First-principles data

When a neutral S vacancy (site 5 of 5) in W3VS5Se3 (P3m1) (36-atom cell) is calculated with r²SCAN+D3(BJ), the density of states N(E) averaged over approximately E_F ± 0.4 eV is 0.122 states/eV per atom, the spin polarization ratio near the Fermi energy is -34.56 %, the total magnetic moment per cell is 2.88 Bohr magnetons and the largest local magnetic moment (spin contribution) is 0.962 Bohr magnetons.